DFT results

At the PBE level, CuCo [C2/m] (-1.6% uniaxial deformation along [100]) shows a largest Cu–ligand distance in the first coordination shell of 2.726 angstrom and an average strain perpendicular to the loading direction of 0.730 %.